Compound & Symmetry & Case & Method & Remark & Formation energy from the elements [eV/atom] & lab value \\
\hline
monoclinic Ga6AsSb5 & Cm & - & LAK & doubtful: it includes the strain energy of another functional's geometry & -0.29 & - \\
monoclinic arsenic trisulfide & C2/m & - & PET-MAD-S 1.6+D3(BJ) (machine-learned potential) & doubtful: it relaxed to a cell whose proportions differ from the given one's by over 8% & -0.20 & As2S3 (α, orpiment, P21/c): formation enthalpy -85.8 kJ/mol (298.15 K) \\
orthorhombic GeSiO4 & Cmmm & - & r2SCAN meta-GGA & doubtful: it includes the strain energy of another functional's geometry & -2.35 & - \\
TlAlPAs & P3m1 & - & PET-OMat-S+D3(BJ) (machine-learned potential) & - & -0.07 & - \\
monoclinic In2GaAlAs4 & Cm & - & DFT (PBE) & - & -0.30 & - \\
tetragonal GeSc2Te2S2 & I-4m2 & - & DFT (PBE) & doubtful: it includes the strain energy of another functional's geometry & -0.93 & - \\
monoclinic palladium diphosphide & C2/c & - & DFT (PBE) & - & -0.46 & - \\
rhombohedral TiCrCl6 & R3 & - & MACE-MPA-0 (machine-learned potential) & doubtful: it includes the strain energy of another functional's geometry & -1.49 & - \\
tetragonal LaSbOSe2 & P4/nmm & - & DFT (PBE) & - & -1.68 & - \\
chalcopyrite copper gallium sulfide & - & - & PBEsol+D3 & doubtful: it includes the strain energy of another functional's geometry & -0.68 & - \\
NbSnS2Se2 & Pm & sheet, 1 layer & MACE-MPA-0 (machine-learned potential) & doubtful: it includes the strain energy of another functional's geometry & -0.58 & - \\
nickeline (NiAs) & P63/mmc & - & r²SCAN+rVV10 & doubtful: it includes the strain energy of another functional's geometry & -0.32 & formation enthalpy -0.373 eV/atom (hexagonal, 298 K) \\